{"compound": "Li2Au2SeS", "space_group": "No. 38", "system": "1 + 1 superlattice", "method": "PET-OMAD-S (machine-learned potential)", "atomic volume [Å3/atom]": 23.1}
{"compound": "Mg2Sn2SbPAs2", "space_group": "No. 1", "system": "2 + 2 superlattice", "method": "DFT-PBEsol", "atomic volume [Å3/atom]": 28.3}